Calculated properties

crystal, symmetry, theory, result
FeIr2Ru, P4/mmm, r2SCAN, average Bader charge of Fe 0.70 e; average Bader charge of Ru 0.29 e; average Bader charge of Ir -0.50 e
As2PtTi6, P-62m, r2SCAN, average Bader charge of Ti 1.10 e; average Bader charge of Pt -2.68 e; average Bader charge of As -1.95 e
Fe5Rh6Ge, P2/m, r2SCAN, average Bader charge of Fe 0.68 e; average Bader charge of Rh -0.63 e; average Bader charge of Ge 0.37 e
Ga2Ir2PdZnZr3, Amm2, r2SCAN, average Bader charge of Zr 1.70 e; average Bader charge of Ir -1.93 e; average Bader charge of Pd -1.15 e; average Bader charge of Zn -0.08 e; average Bader charge of Ga 0.00 e
C16H16N2S2, P-1, r2SCAN+rVV10, average Bader charge of C 0.06 e; average Bader charge of H 0.11 e; average Bader charge of N -1.29 e; average Bader charge of S -0.05 e
MgP2, Pna2_1, r2SCAN, average Bader charge of Mg 1.61 e; average Bader charge of P -0.80 e
Ag2Br6PbSn, R-3, r2SCAN+rVV10, average Bader charge of Ag 0.51 e; average Bader charge of Pb 1.21 e; average Bader charge of Sn 1.20 e; average Bader charge of Br -0.57 e
Rb2HgPb, Cmcm, r2SCAN, average Bader charge of Rb 0.70 e; average Bader charge of Hg -0.54 e; average Bader charge of Pb -0.87 e
LaOPZn, P4/nmm, r2SCAN, average Bader charge of La 2.03 e; average Bader charge of Zn 0.60 e; average Bader charge of P -1.29 e; average Bader charge of O -1.34 e
Mn2Pd8Sn, C2/m, r2SCAN, average Bader charge of Mn 0.91 e; average Bader charge of Pd -0.33 e; average Bader charge of Sn 0.85 e
Sc3Mg3PdGe2, P-62m, r2SCAN, average Bader charge of Sc 1.50 e; average Bader charge of Mg 1.48 e; average Bader charge of Pd -3.74 e; average Bader charge of Ge -2.60 e
YZr3C2S2, P3m1, r2SCAN, average Bader charge of Y 1.71 e; average Bader charge of Zr 1.86 e; average Bader charge of C -2.22 e; average Bader charge of S -1.42 e
MoO6Sr2U, P2_1/c, r2SCAN+U, average Bader charge of Sr 1.62 e; average Bader charge of U 2.73 e; average Bader charge of Mo 1.98 e; average Bader charge of O -1.33 e
C12H32CuLi2O18, P1, r2SCAN+rVV10, average Bader charge of Li 0.90 e; average Bader charge of Cu 1.18 e; average Bader charge of H 0.37 e; average Bader charge of C 0.58 e; average Bader charge of O -1.22 e
KNaO4Os, I-4, r2SCAN, average Bader charge of K 0.88 e; average Bader charge of Na 0.90 e; average Bader charge of Os 2.22 e; average Bader charge of O -1.00 e
Br6MnNaRb2, Fm-3m, r2SCAN+U+rVV10, average Bader charge of Rb 0.88 e; average Bader charge of Na 0.86 e; average Bader charge of Mn 1.44 e; average Bader charge of Br -0.68 e
InRu4Zr3, R-3m, r2SCAN, average Bader charge of Zr 1.57 e; average Bader charge of Ru -1.26 e; average Bader charge of In 0.31 e
Br5K6, C2/m, r2SCAN+rVV10, average Bader charge of K 0.81 e; average Bader charge of Br -0.86 e
Ga2O7Si2, P2_1/c, r2SCAN, average Bader charge of Ga 2.05 e; average Bader charge of Si 3.34 e; average Bader charge of O -1.54 e
GaInPd, Pnma, r2SCAN, average Bader charge of Pd -0.82 e; average Bader charge of In 0.54 e; average Bader charge of Ga 0.28 e
B2 PdZn, Pm-3m, r2SCAN, average Bader charge of Pd -0.48 e; average Bader charge of Zn 0.48 e
zinc succinate (ZnH4C4O4), C2, r2SCAN, average Bader charge of Zn 1.40 e; average Bader charge of H 0.07 e; average Bader charge of C 0.85 e; average Bader charge of O -1.27 e
Pd2RhS2, Ibam, r2SCAN, average Bader charge of Pd 0.23 e; average Bader charge of Rh 0.27 e; average Bader charge of S -0.36 e
Ag2AuBr8Tl, P-1, r2SCAN+rVV10, average Bader charge of Tl 1.11 e; average Bader charge of Ag 0.52 e; average Bader charge of Au 0.55 e; average Bader charge of Br -0.34 e
C15H14N2O5W, P2_1, r2SCAN+rVV10, average Bader charge of N -1.22 e; average Bader charge of H 0.04 e; average Bader charge of W 1.67 e; average Bader charge of C 0.42 e; average Bader charge of O -1.20 e
C4H4N2, P2_1/c, r2SCAN+rVV10, average Bader charge of C 0.54 e; average Bader charge of H 0.10 e; average Bader charge of N -1.28 e
La2Th, I4/mmm, r2SCAN, average Bader charge of La 0.28 e; average Bader charge of Th -0.56 e
Ba2O3Zn, C2/c, r2SCAN, average Bader charge of Ba 1.51 e; average Bader charge of Zn 1.17 e; average Bader charge of O -1.40 e
Cr3Mg3O8, R-3m, r2SCAN+U, average Bader charge of Mg 1.75 e; average Bader charge of Cr 1.93 e; average Bader charge of O -1.38 e
GeIr3Y2, R-3m, r2SCAN, average Bader charge of Y 1.68 e; average Bader charge of Ir -1.17 e; average Bader charge of Ge 0.15 e
ScMn6Al6, Imm2, r2SCAN, average Bader charge of Sc 1.53 e; average Bader charge of Mn -0.68 e; average Bader charge of Al 0.42 e
Zr3Se4, P63/m, r2SCAN+rVV10, average Bader charge of Zr 1.65 e; average Bader charge of Se -1.24 e